{"compound": "t-ZrO₂ (101) slab in vacuum (P42/nmc, 6 cation layers)", "system": "planes indexed in a 3.6 Å × 3.6 Å × 5.2 Å cell, no surface passivation, 2 substitutional In (Zr site, top cation layer) and 1 vacant O site per 45 Å² cell", "method": "r2SCAN+rVV10", "remark": "not checked against measurements", "⟨ECoN⟩ of In": 4.95, "average In bond length [angstrom]": 2.168, "average Bader effective charge of In [e]": 1.94, "minimum distance between indium atoms [angstrom]": 3.52, "minimum distance between In and the oxygen vacancy [angstrom]": 2.26, "bond-vector change averaged over bonds far from the dopants [angstrom]": 0.01}